Calculated properties

Q: What does r²SCAN ΔSCF on r²SCAN+rVV10 geometries give for a surface Hf atom (bonded to 6 O, and to F of the adsorbate; 1.2 Å below the adsorbate-free surface's top heavy atom) beside intact adsorbed SiF4 on hydroxylated (001) surface of monoclinic HfO$_{2}$ with 7.6 bridging OH groups per nm² (adsorption density 0.95 nm⁻²) (remark: its lab check passed, but had no case like this; its calibration, in a metal, may not carry over; less sure for a transition metal in a compound)?
A: The Hf 4f7/2 binding energy (referenced to the vacuum level of the adsorbate-free surface, calibrated to one measured line) is 21.76 eV.